Calculated properties

optB86b-vdW run on SiGe [#8], neutral Si-on-Ge antisite defect (site 1 of 6), 36-atom simulation cell finished: calculated max. energy gap near EF = 0.231 eV, calculated E_gap (HOMO-LUMO) = 0.231 eV; vs experimental value: Si0.5Ge0.5 (alloy, amorphous): optical gap = 1.45 eV (film, hydrogenated a-Si,Ge:H, about 50 at.% Ge, glow discharge, Tauc plot)
WC run on RuO2 [I41/amd], Sb substituting for Ru, 25% Sb finished: electronic density of states near the Fermi level (within about 0.4 eV) = 0.591 states/eV per atom